Calculated properties

Crystal & Symmetry & Case & Functional & Remark & Result \\
\hline
ordered Zr$_{0.5}$Ti$_{0.5}$Te$_{2}$ & #10 & - & rev-vdW-DF2 & - & average DOS within approximately ±0.4 eV of the Fermi level 0.453 states/eV per atom \\
Sr-Au-Ga-Bi compound Sr$_{2}$Au$_{3}$Ga$_{4}$Bi & #115 & neutral Ga vacancy (VGa) (site 1 of 3), calculated in a cell of 30 atoms & PBEsol & doubtful: it relaxed to a cell whose proportions differ from the given one's by over 8% & average DOS within approximately ±0.4 eV of the Fermi level 0.435 states/eV per atom \\
Sc-Rh-Ga compound ScRhGa$_{5}$ & #123 & Au on the Rh site (AuRh), 1 out of 4 & r2SCAN & - & average DOS within approximately ±0.4 eV of the Fermi level 0.293 states/eV per atom \\
scandium iridium oxide (Sc$_{3}$IrO) & #63 & neutral Ir on the Sc site (IrSc) (15-fold site), calculated in a cell of 30 atoms & PBEsol & - & average DOS within approximately ±0.4 eV of the Fermi level 0.741 states/eV per atom \\
spinel Yb$_{2}$MnS$_{4}$ & - & neutral Yb on the Mn site (YbMn), calculated in a cell of 28 atoms & LDA & 4f moments left out & average DOS within approximately ±0.4 eV of the Fermi level 0.273 states/eV per atom; degree of spin polarisation around E$_{F}$ -72.91 %; net μ$_{spin}$ per cell 14.18 μ_B; maximum local spin moment 3.899 μ_B \\
Ti-Nb-Ru-Al compound TiNb$_{2}$Ru$_{6}$Al$_{3}$ & #12 & Cd on the Al site (CdAl) (site 2 of 2), 1 out of 6 & EV93 & - & average DOS within approximately ±0.4 eV of the Fermi level 0.604 states/eV per atom \\
Zr-Rh-Cu-Al compound Zr$_{3}$RhCu$_{2}$Al$_{3}$ & #157 & neutral Zr vacancy (VZr), calculated in a cell of 27 atoms & r2SCAN & - & average DOS within approximately ±0.4 eV of the Fermi level 0.695 states/eV per atom \\
CuZnRhO4 & Imma & neutral Zn-on-Rh antisite, 28-atom cell & r2SCAN & - & average DOS within approximately ±0.4 eV of the Fermi level 0.628 states/eV per atom \\
calcium copper oxide (CaCu$_{2}$O$_{3}$) & #59 & Ga on the Cu site (GaCu), 1 out of 16 & HISS & - & average DOS within approximately ±0.4 eV of the Fermi level 0.178 states/eV per atom \\
Ge$_{5}$SeS$_{5}$ & #1 & - & PBEsol & - & average DOS within approximately ±0.4 eV of the Fermi level 0.352 states/eV per atom; energy of mixing ΔE$_{mix}$ (reference states: Ge$_{5}$Se$_{6}$ and Ge$_{5}$S$_{6}$, both in space group C2/m) 3.143 meV atom⁻¹ \\
TaNb2N3 & P-3m1 & neutral Ta vacancy, 48-atom cell & r²SCAN+SOC & - & average DOS within approximately ±0.4 eV of the Fermi level 0.211 states/eV per atom \\
yttrium manganese ruthenium carbide (YMnRuC$_{2}$) & #119 & neutral Mn vacancy (VMn), calculated in a cell of 25 atoms & r2SCAN & doubtful: it relaxed to a cell whose proportions differ from the given one's by over 8% & average DOS within approximately ±0.4 eV of the Fermi level 0.477 states/eV per atom; degree of spin polarisation around E$_{F}$ -8.86 %; net μ$_{spin}$ per cell 4.408 μ_B; maximum local spin moment 1.388 μ_B \\
InSb-IV & #63 & Sn on the Sb site (SnSb) (6-fold site), 1 out of 12 & HSEsol & doubtful & average DOS within approximately ±0.4 eV of the Fermi level 0.288 states/eV per atom \\
iron silver zinc oxide (FeAg$_{2}$ZnO$_{4}$) & #10 & neutral Fe on the Ag site (FeAg) (site 2 of 2), calculated in a cell of 32 atoms & HSE06 & - & average DOS within approximately ±0.4 eV of the Fermi level 0.086 states/eV per atom; degree of spin polarisation around E$_{F}$ 98.12 %; net μ$_{spin}$ per cell 21 μ_B; maximum local spin moment 3.743 μ_B \\
platinum boride (Pt$_{3}$B$_{2}$) & #167 & C on the B site (CB), 1 out of 16 & AM05 & - & average DOS within approximately ±0.4 eV of the Fermi level 0.178 states/eV per atom \\
Mg-Zr-Ga compound MgZrGa$_{2}$ & #123 & - & r2SCAN & - & average DOS within approximately ±0.4 eV of the Fermi level 0.296 states/eV per atom \\
barium titanium oxide (Ba$_{3}$Ti$_{2}$O$_{6}$) & #139 & - & HSE06 & - & average DOS within approximately ±0.4 eV of the Fermi level 0.210 states/eV per atom \\
V2Pd & P4/nmm & neutral N interstitial, 24-atom cell & rev-vdW-DF2 & - & average DOS within approximately ±0.4 eV of the Fermi level 0.878 states/eV per atom \\
calcium palladium gallium germanide (Ca$_{3}$PdGa$_{3}$Ge$_{2}$) & #157 & neutral Ge on the Pd site (GePd), calculated in a cell of 54 atoms & r²SCAN+D3(BJ)-ATM & - & average DOS within approximately ±0.4 eV of the Fermi level 0.240 states/eV per atom \\
Zr-Pt-Zn compound ZrPt$_{6}$Zn$_{5}$ & #12 & neutral Zn vacancy (VZn) (site 3 of 3), calculated in a cell of 36 atoms & r²SCAN+SOC & doubtful & average DOS within approximately ±0.4 eV of the Fermi level 0.260 states/eV per atom \\
Hf$_{6}$CN & #163 & Cl on the C site (ClC), 25% Cl-doped & LDA & - & average DOS within approximately ±0.4 eV of the Fermi level 0.669 states/eV per atom \\
Hf3CuGa3 & C2/m & Ta substituting for Hf (9-fold site), 8.33% Ta & HSE06 & - & average DOS within approximately ±0.4 eV of the Fermi level 0.418 states/eV per atom \\
cobalt aluminum silicide (Co$_{2}$AlSi$_{2}$) & #164 & Pd on the Al site (PdAl), 1 out of 6 & HSE06 & - & average DOS within approximately ±0.4 eV of the Fermi level 0.288 states/eV per atom \\
ordered Hf$_{2.5}$Ti$_{2.5}$Ge$_{3}$ & #38 & - & r²SCAN+SOC & - & average DOS within approximately ±0.4 eV of the Fermi level 0.559 states/eV per atom \\
hafnium palladium antimonide (HfPdSb) & #62 & Bi on the Sb site (BiSb), 1 out of 8 & PBEsol & - & average DOS within approximately ±0.4 eV of the Fermi level 0.414 states/eV per atom \\
titanium cobalt silicide (TiCoSi) & #189 & - & LAK & - & average DOS within approximately ±0.4 eV of the Fermi level 0.593 states/eV per atom \\
barium zirconium iron oxide (Ba$_{2}$ZrFeO$_{6}$) & #139 & neutral Ba vacancy (VBa), calculated in a cell of 30 atoms & r2SCAN & - & average DOS within approximately ±0.4 eV of the Fermi level 0.139 states/eV per atom; degree of spin polarisation around E$_{F}$ 69.77 %; net μ$_{spin}$ per cell 10 μ_B; maximum local spin moment 2.990 μ_B \\
ZrWMo2S8 & P3m1 & - & LDA & - & average DOS within approximately ±0.4 eV of the Fermi level 0.146 states/eV per atom \\
Cu-Ag-In-Bi compound CuAgIn$_{12}$Bi$_{2}$ & #139 & - & LDA & - & average DOS within approximately ±0.4 eV of the Fermi level 0.431 states/eV per atom \\
Pt2B & P63/mmc & Ti substituting for Pt, 1 in 16 & HISS+SOC & - & average DOS within approximately ±0.4 eV of the Fermi level 0.301 states/eV per atom \\
ZrTiSe$_{3}$Te & #156 & - & HSE12s & doubtful & average DOS within approximately ±0.4 eV of the Fermi level 0.145 states/eV per atom \\
Pd-Ag compound PdAg$_{3}$ & #194 & Pt on the Ag site (PtAg), 1 out of 18 & r2SCAN & - & average DOS within approximately ±0.4 eV of the Fermi level 0.301 states/eV per atom \\